At the r²SCAN level, CsRbNb2O6 [R3m] shows a formation energy per atom of -2.62 eV atom⁻¹.

According to r²SCAN, AgCdVO$_{4}$ [Fdd2, #43] has a formation energy per atom of -1.72 eV atom⁻¹.

At the r²SCAN+rVV10 level, Na$_{2}$AlO$_{2}$ [R-3m, #166] shows a theoretical bandgap of 0.00 eV.

At the HSE06 with 50% exact exchange level, Li3LaBi2 [P-3m1] (share: 50) shows a HSE06 band gap with 50% exact exchange of 0.71 eV.

At the r²SCAN level, Mo$_{4}$ReC$_{5}$ [P-6m2, #187] shows a formation energy per atom of -0.12 eV atom⁻¹.

At the DD-r²SCANH with spin-orbit coupling level, TlHClF [Ima2, #46] shows a theoretical bandgap of 4.91 eV.

According to PBEsol, YZnAl [P-3m1, #164] has an electrical resistivity due to phonon scattering at 300 K along the least resistive direction of 33.34 μΩ-cm, a resistivity anisotropy ρ$_{max}$/ρ$_{min}$ of 3.04, a phonon-limited electrical resistivity at 77 K from the Ziman formula of 7.41 μΩ-cm, a temperature coefficient of the phonon-limited resistivity at 300 K of 0.36 % per K, a Drude scattering time τ at 300 K of 11.6 fs and a DFT-PBEsol intraband plasma frequency of 3.13 eV.

According to HSE06, Th$_{2}$AsO$_{3}$ [C2/m, #12] has a theoretical lowest direct bandgap of 1.63 eV.

According to G0W0@r²SCAN, LiB$_{13}$C$_{2}$ [Imma, #74] has a smallest direct quasiparticle gap from G0W0 on top of r2SCAN of 3.91 eV and an offset of the smallest direct gap above the band gap in G0W0 starting from r2SCAN of 0.24 eV.

According to the Bethe-Salpeter equation (on r²SCAN's bands), KCaI$_{3}$ [R3c, #161] has a S$_{1}$ exciton binding energy (BSE) of 0.969 eV, an energy offset ΔE of the lowest optically bright exciton from the lowest singlet state of 30 meV, an E(first non-dark singlet) − E(S$_{1}$) of 0.000 meV, a total oscillator strength per unit volume of the lowest-energy bright exciton of 0.27 per nm³, a lowest bright exciton oscillator strength for optimally polarised light of 0.4 per nm³ and an exciton singlet–triplet splitting of 188.4 meV.

According to r²SCAN, BaAcH$_{3}$ [P3m1, #156] has a formation energy per atom of -0.50 eV atom⁻¹.

According to r²SCAN, of the electrons alone, at long wavelengths, LiAuSe [Fddd, #70] has an optical anisotropy Δn of 0.052 and a n of 2.562.